HSE06 run on ZnAlB4 (P6/mmm, #191), on the lattice of MgAlB4 finished: density of states within about 0.2 eV of the Fermi level = 0.101 states/eV per atom
PBEsol run on HfTiZnCu (P4mm, #99) finished: density of states within about 0.2 eV of the Fermi level = 0.414 states/eV per atom, mean Fermi velocity = 4.373 10⁵ m/s, shear modulus (Hill average) = 54.84 GPa, Young's modulus (Hill average) = 144.2 GPa, elastic constant C11 = 179.2 GPa, elastic constant C12 = 97.68 GPa
PBEsol run on NiCuSb2 (P-3m1, #164), +2% biaxial strain in the (11-20) plane finished: density of states within about 0.2 eV of the Fermi level = 0.388 states/eV per atom, mean Fermi velocity = 7.219 10⁵ m/s, energy relative to the unstrained cell = 7.043 meV/atom, mean in-plane stress, positive in tension = 2.979 GPa
r2SCAN run on Cu3Al (R-3m, #166) (remark: doubtful) finished: density of states within about 0.2 eV of the Fermi level = 0.267 states/eV per atom, mean Fermi velocity = 7.951 10⁵ m/s
HSE06 run on Al2RuCu (Fm-3m, #225) finished: density of states within about 0.2 eV of the Fermi level = 0.321 states/eV per atom, mean Fermi velocity = 8.493 10⁵ m/s, shear modulus (Hill average) = 56.75 GPa, Young's modulus (Hill average) = 153.4 GPa, elastic constant C11 = 198.1 GPa, elastic constant C12 = 159.7 GPa
r2SCAN run on PtSi2 (Fm-3m), on the lattice of NiSi2 finished: density of states within about 0.2 eV of the Fermi level = 0.183 states/eV per atom, mean Fermi velocity = 6.435 10⁵ m/s, Drude plasma energy (mean over directions) = 4.594 eV, resistivity times mean free path, ρλ (mean over directions) = 22.39 10⁻¹⁶ Ω m²
LAK run on RuCo2Ag (P3m1, #156), at 9 GPa (remark: doubtful: the run may have ended in a false, metastable or unconverged electronic or spin state) finished: density of states within about 0.2 eV of the Fermi level = 0.837 states/eV per atom, mean Fermi velocity = 3.187 10⁵ m/s, spin polarisation near the Fermi level = -30.43 %, largest spin moment on one atom = 1.995 μB
PBEsol run on Y2LaInO (P4/mmm, #123), on the lattice of Y2ScInO finished: density of states within about 0.2 eV of the Fermi level = 0.461 states/eV per atom, Drude plasma energy (mean over directions) = 4.217 eV, Drude plasma energy (in the basal plane) = 4.334 eV, Drude plasma energy (along c) = 3.972 eV, resistivity times mean free path, ρλ (mean over directions) = 15.66 10⁻¹⁶ Ω m², resistivity times mean free path, ρλ (in the basal plane) = 14.69 10⁻¹⁶ Ω m²
r2SCAN+SOC run on MoPt3 (I4/mmm, #139) finished: density of states within about 0.2 eV of the Fermi level = 0.747 states/eV per atom
r2SCAN run on Co3Al (Fm-3m) finished: density of states within about 0.2 eV of the Fermi level = 0.735 states/eV per atom, mean Fermi velocity = 3.612 10⁵ m/s, spin polarisation near the Fermi level = -58.88 %, largest spin moment on one atom = 2.082 μB
optB88-vdW run on Nb (Fddd, #70), at 9 GPa finished: density of states within about 0.2 eV of the Fermi level = 1.066 states/eV per atom, mean Fermi velocity = 5.864 10⁵ m/s
r2SCAN run on Pt2Si (I4/mmm, #139), +5.4% shear strain between [110] and [001] finished: density of states within about 0.2 eV of the Fermi level = 0.235 states/eV per atom, mean Fermi velocity = 11.03 10⁵ m/s, energy relative to the unstrained cell = 8.473 meV/atom, shear stress = 3.312 GPa
HSE06 run on B2 LaIn finished: density of states within about 0.2 eV of the Fermi level = 0.354 states/eV per atom, mean Fermi velocity = 4.543 10⁵ m/s
LDA run on RhCu2 (C2/m, #12) finished: density of states within about 0.2 eV of the Fermi level = 1.222 states/eV per atom
r2SCAN run on PtPdIn (C2/m, #12), +1.8% shear strain between [010] and [001] finished: density of states within about 0.2 eV of the Fermi level = 0.304 states/eV per atom, energy relative to the unstrained cell = 1.053 meV/atom, shear stress = 1.137 GPa
PBEsol+SOC run on MoIr2CuAl4 (P4mm, #99) finished: density of states within about 0.2 eV of the Fermi level = 0.522 states/eV per atom, largest spin moment on one atom = 0.358 μB, largest orbital moment on one atom, in size = 0.011 μB
LDA run on Cu2In (Cmcm, #63), +1% biaxial strain in the (001) plane finished: density of states within about 0.2 eV of the Fermi level = 0.263 states/eV per atom, energy relative to the unstrained cell = 1.032 meV/atom, mean in-plane stress, positive in tension = 1.294 GPa
AM05 run on ordered Ge0.5Si3.5C (R3m, #160), -3% biaxial strain in the (0001) plane finished: density of states within about 0.2 eV of the Fermi level = 0.180 states/eV per atom
r2SCAN run on TiNb2MoN4 (P3m1, #156) finished: density of states within about 0.2 eV of the Fermi level = 0.433 states/eV per atom, shear modulus (Hill average) = 209.7 GPa, Young's modulus (Hill average) = 516.8 GPa, elastic constant C11 = 549.1 GPa, elastic constant C12 = 191.7 GPa, elastic constant C13 = 167.5 GPa
mBEEF run on Ti2Ta2Ru (I4/mmm, #139) finished: density of states within about 0.2 eV of the Fermi level = 1.084 states/eV per atom
AM05 run on InSnSb2 (Cmmm) finished: density of states within about 0.2 eV of the Fermi level = 0.593 states/eV per atom, mean Fermi velocity = 8.347 10⁵ m/s
HSE06 run on Mg4Zn2In (R-3m, #166), on the lattice of Mg4Au2In (remark: doubtful: the k-mesh, or the interpolation on it, may be too coarse) finished: density of states within about 0.2 eV of the Fermi level = 0.327 states/eV per atom
r2SCAN-L run on Pd4AgGaP (P4/mmm), on the lattice of Pd4CuGaP finished: density of states within about 0.2 eV of the Fermi level = 0.474 states/eV per atom
PBEsol run on MgNi2Ga (P4/mmm, #123) finished: density of states within about 0.2 eV of the Fermi level = 0.555 states/eV per atom, mean Fermi velocity = 4.613 10⁵ m/s, shear modulus (Hill average) = 53.56 GPa, Young's modulus (Hill average) = 141.9 GPa, elastic constant C11 = 210.8 GPa, elastic constant C12 = 73.27 GPa
HISS run on BaCd2 (Fd-3m, #227), on the lattice of BaIn2 finished: density of states within about 0.2 eV of the Fermi level = 0.790 states/eV per atom
r2SCAN-L run on Mg6Zn2N (Fm-3m, #225) finished: density of states within about 0.2 eV of the Fermi level = 0.328 states/eV per atom
LDA run on Y2AlSi2 (Immm, #71), +1% biaxial strain in the (001) plane finished: density of states within about 0.2 eV of the Fermi level = 0.507 states/eV per atom, energy relative to the unstrained cell = 2.218 meV/atom, mean in-plane stress, positive in tension = 1.827 GPa
r2SCAN run on Mg3InN (Pm-3m) finished: density of states within about 0.2 eV of the Fermi level = 0.273 states/eV per atom, shear modulus (Hill average) = 50.52 GPa, Young's modulus (Hill average) = 124.7 GPa, elastic constant C11 = 123.4 GPa, elastic constant C12 = 55.50 GPa, elastic constant C44 = 65.97 GPa
MS2 run on YCo2BGe (I4mm, #107) finished: density of states within about 0.2 eV of the Fermi level = 0.446 states/eV per atom
r2SCAN+rVV10 run on Sr2Fe2OS2Cl2 (I4/mmm, #139), -1% uniaxial strain along [001] finished: density of states within about 0.2 eV of the Fermi level = 0.337 states/eV per atom, spin polarisation near the Fermi level = -98.86 %, largest spin moment on one atom = 3.573 μB
r2SCAN+rVV10 run on Hf2SSe2Te (P3m1, #156) finished: density of states within about 0.2 eV of the Fermi level = 0.178 states/eV per atom
LDA run on TiV2N (P4/nmm, #129) finished: density of states within about 0.2 eV of the Fermi level = 0.790 states/eV per atom